DFT results

Zn6S2Se3Te (#8); DFT-r2SCAN; lattice constant a: 13.24 Å; lattice constant b: 4.000 Å; lattice constant c: 11.26 Å
NiIrNb6 (#200); WC; density of states within about 0.4 eV of the Fermi level: 0.901 states/eV per atom
KH3Cu2Se2O10 (C2/m), neutral H vacancy (2-fold site), 36-atom cell; DFT-PBEsol (remark: doubtful); net spin moment of the cell: 3 μB
thallium(III) selenide (Tl2Se3) (#15), (010) face, 6.3 Å thin film; DFT-PBEsol; electron affinity: 3.9 eV
NaH3PNO3 (#173); DFT-r2SCAN; lattice constant a: 5.743 Å
Ir2RuTiO8 (#44); DFT-PBEsol; density of states within about 0.4 eV of the Fermi level: 0.484 states/eV per atom; shear modulus (Hill average): 95.31 GPa; Young's modulus (Hill average): 256.5 GPa; highest zone-centre vibration of the computed cell: 743.8 cm⁻¹; energy of mixing from RuIrO4 and TiIrO4 in the I41md structure: 17.46 meV/atom; Poisson's ratio (Hill average): 0.345
ordered Hf0.5Ti0.5Se1.5Te0.5 (#156); DFT (LDA) (remark: doubtful); density of states within about 0.4 eV of the Fermi level: 0.420 states/eV per atom
ordered LiAlSe0.5S1.5 (#5); DFT-r2SCAN; mean electron mass: 0.42 m_e
ZnScY2 (#99), neutral Zn interstitial, 32-atom cell, chemical potentials of the pure elements; DFT-PBEsol; defect formation energy: 0.7 eV
GaRu8V4Si3 (#47); DFT-r2SCAN; computed band gap: 0.0 eV
Cu3Au (#47); vdW-DF-C09; density of states within about 0.4 eV of the Fermi level: 0.287 states/eV per atom
Zn3BeSe2S2 (#35); GLLB-SC; mean electron mass: 0.21 m_e
Al3Ir (#63); PET-MAD-S 1.6 (machine-learned potential); energy of formation: -0.7 eV/atom
ordered MnClBr0.5I0.5 (#8), neutral Cl-site vacancy (site 2 of 2), 24-atom cell, chemical potentials of the pure elements; DFT-HSE06 (remark: doubtful: it includes the strain energy of another functional's geometry); defect formation energy: 4.1 eV
Ge2O3, free-standing 2D crystal; DFT-PBEsol; electron affinity: 2.3 eV
Pd2La2Ca (#127); r2SCAN+SOC (remark: doubtful: it includes the strain energy of another functional's geometry); energy of formation: -0.7 eV/atom